Simulation summary

compound  system  method  remark  result
(111) face of silicon with one hydrogen atom chemisorbed on every outermost atom  reaction Si-H* + ZrCl4 → Si-ZrCl3* + HCl (ligand exchange on a hydrogen-ended surface), 1.15 nm² cell  HSE06-D3(BJ)//r2SCAN+rVV10  its k-points omit Γ, so the gap may be too wide  calculated gap of the thin slab with its surface states (before the step) 1.85 eV; highest occupied level of the slab (before the step, relative to vacuum) -5.27 eV; lowest unoccupied level of the slab (before the step, relative to vacuum) -3.42 eV; calculated gap of the thin slab with its surface states (at the transition state) 1.82 eV; calculated gap of the thin slab with its surface states (after the step, with any gaseous product gone) 1.80 eV; highest occupied level of the slab (after the step, with any gaseous product gone, relative to vacuum) -5.36 eV
clean amorphous InGaZnO$_4$ surface  surface Ga atom (bonded to H and 3 O; 1.9 Å below the adsorbate-free surface's top heavy atom) beside reacted SiH3(NMe2) (split into C2H8NSi (on O and Zn) and H (on Ga)), coverage 0.86 per nm²  r2SCAN ΔSCF on r2SCAN+rVV10 geometries  its lab check passed, but had no case like this; one small patch, and a learned potential made the glass; its calibration, in a metal, may not carry over; other products may be lower  core-level Ga 2p3/2 binding energy (from the vacuum level of the adsorbate-free surface, calibrated to one measured line) 1122.96 eV
polar orthorhombic (Pca21) Hf$_{0.5}$Zr$_{0.5}$O$_2$ with Sr on 3.12% of the cation sites and compensating vacancies on 1.56% of the O sites  (111) film at +1% biaxial strain, one quasi-random Zr16Hf15SrO63 cell  r2SCAN+rVV10  not checked against measurements  lattice constant a 5.283 Å; lattice constant b 5.068 Å; lattice constant c 5.103 Å
otherwise H-covered GaN(0001), strained by +3.0% in its plane  reaction CH3* + H* → CH4(g) (recombinative desorption) at two neighbouring top atoms (Ga-CH3 and Ga-H), H on three top atoms in four, 1.11 nm² cell  rev-vdW-DF2//r2SCAN+rVV10  not checked against measurements  reaction energy (to the separated products) 1.74 eV; reaction energy (to the adsorbed products, before desorption) 1.53 eV; desorption energy of the gaseous product 0.21 eV